Simulation summary

formula	system	functional	remark	In 1s binding energy shift in the initial-state approximation, relative to the In mean in the pristine film [eV]	ΔE_B(In 1s, initial state) with respect to the same site in the defect-free cell [eV]
melt-quenched amorphous InGaZnO4 (quench rate 3 K/ps)	In atom (bonded to 5 O; 3.86 Å from the defect) at interstitial H (charge +1; as a hydroxyl; nearest metals Zn at 2.4 Å, Zn at 2.5 Å, In at 2.6 Å, In at 2.8 Å and Ga at 3.3 Å)	r²SCAN	not checked against measurements; a learned potential made the glass; without the cell's charged background, about 0.2 eV higher per unit of positive charge; with the core hole its sign may differ	0.18	0.18